InScO3 [P6_3/mmc], +3% (10-10) biaxial strain; DFT-PBEsol; mean in-plane stress, positive in tension: 6.008 GPa